{"formula": "cubic In₂O₃", "case": "Ag-for-In substitution, charge +1, spin 1/2, on the In site with 6 O at a mean 2.18 Å, about Ci symmetry, nucleus: In with 6 O at 2.11 to 2.22 Å, 3.84 Å from the atom with the most spin, mean of 2 alike", "xc": "PBEsol on HSE06 geometries", "e²Qq/h of ¹¹⁵In [MHz]": -127, "Voronoi atomic spin population ρ [electrons]": 0.001}